PBE0-D3(BJ)//ωB97X-D3(BJ) predicts that gas-phase negative ion formation via e⁻ + MoO2S → MoO2 + S⁻ (remark: not checked against measurements) has a thermodynamic threshold (T = 0 K) of 2.07 eV.
B2GP-PLYP-D3(BJ)//ωB97X-D3(BJ) predicts that the gas-phase dissociative ionization e⁻ + MnCl(CO)5 → MnCl(CO)4 + CO⁺ + 2 e⁻ (remark: not checked against measurements) has a thermodynamic threshold (T = 0 K) of 15.33 eV.
CCSD(T)//ωB97X-D3(BJ) predicts that the gas-phase DEA reaction CHCl2Br + e⁻ → CHClBr⁻ + Cl (remark: not checked against measurements) has a thermodynamic threshold (T = 0 K) of 1.57 eV.
CCSD(T)//ωB97X-D3(BJ) predicts that the gas-phase ion-pair formation e⁻ + GeMe(OMe) → GeMe⁺ + OCH3⁻ + e⁻ (remark: not checked against measurements) has a thermodynamic threshold (T = 0 K) of 9.41 eV.